{"compound": "monoclinic MoTaNb2W4 intermetallic", "space_group": "C2/m, monoclinic", "method": "GGA-PBEsol", "θD from elastic constants [K]": 352.3}
{"compound": "rhombohedral NOZr3", "space_group": "R-3, rhombohedral", "method": "HSE", "formation energy per atom [eV per atom]": -1.87}
{"compound": "tetragonal YNiAl5 intermetallic", "space_group": "P4/mmm, tetragonal", "method": "MACE-MPA-0 (machine-learned potential)", "Voigt–Reuss–Hill shear modulus [GPa]": 75.61, "Hill-averaged Young's modulus [GPa]": 180.8, "elastic constant C11 [GPa]": 196.7, "elastic constant C12 [GPa]": 37.19, "elastic constant C13 [GPa]": 51.70, "elastic constant C33 [GPa]": 220.8}
{"compound": "cubic BaSrOsH6 (barium strontium osmium hydride)", "space_group": "F-43m, cubic", "method": "RPA@r²SCAN", "formation energy per atom [eV per atom]": -0.58}
{"compound": "tetragonal InGa2AlP4 (indium gallium aluminum phosphide)", "space_group": "P-4m2, tetragonal", "system": "+0.5% (001) biaxial strain", "method": "optB86b-vdW", "energy relative to the unstrained structure [meV per atom]": 0.381, "average in-plane stress (tensile positive) [GPa]": 0.575}
{"compound": "tetragonal CaLu2Au3 intermetallic", "space_group": "P4/mmm, tetragonal", "method": "PET-MAD-S 1.6 (machine-learned potential)", "formation energy per atom [eV per atom]": -0.88}
{"compound": "wurtzite BP", "space_group": "P63mc", "system": "+0.5% biaxial strain in the (10-10) plane", "method": "PBEsol+D3(BJ)", "energy relative to the unstrained structure [meV per atom]": 0.811, "average in-plane stress (tensile positive) [GPa]": 2.228}
{"compound": "orthorhombic Re2FeSn3 intermetallic", "space_group": "Cmmm, orthorhombic", "system": "in the Mn2FeSn3 lattice", "method": "PBEsol+DMFT", "largest screened d-shell local moment in the paramagnetic phase [μB]": 1.723, "largest equal-time local magnetic moment of any d shell [μB]": 2.211}
{"compound": "BaZn3Al4", "space_group": "P4/mmm", "method": "r²SCAN+SOC", "formation energy per atom [eV per atom]": -0.18}
{"compound": "Sc2GaN3", "space_group": "P21/m", "method": "WC", "remark": "doubtful: it includes the strain energy of another functional's geometry", "formation energy per atom [eV per atom]": -1.64}
{"compound": "rhombohedral CsYS2 (cesium yttrium sulfide)", "space_group": "R-3m, rhombohedral", "method": "HSE", "computed E_gap [eV]": 3.11}
{"compound": "cubic Li3VTe4 (lithium vanadium telluride)", "space_group": "P-43m, cubic", "method": "PET-MAD-S 1.6 (machine-learned potential)", "remark": "without LO-TO splitting", "maximum zone-center phonon frequency (no LO-TO splitting) [cm^-1]": 368}
{"compound": "tetragonal Cd2OTe", "space_group": "I-42d, tetragonal", "method": "rMGGAC", "computed minimum direct band gap [eV]": 0.699}
{"compound": "hexagonal Cu2Ge (copper germanide)", "space_group": "P-62m, hexagonal", "method": "GGA-PBEsol", "phonon-limited basal-plane resistivity at 300 K [μΩ·cm]": 15.77, "e-ph resistivity at 300 K (I ∥ c) [μΩ·cm]": 13.41, "total EPC strength λ": 0.437, "mean free path of electrons at 300 K [nm]": 9.050}
{"compound": "Ru4NiPdAl4", "space_group": "Amm2", "method": "HSE", "computed E_gap [eV]": 0.00}
{"compound": "tetragonal BeZn4S5 (beryllium zinc sulfide)", "space_group": "I-4m2, tetragonal", "system": "+2.4% (001) biaxial strain", "method": "GGA-PBEsol", "low-frequency dielectric constant": 9.1}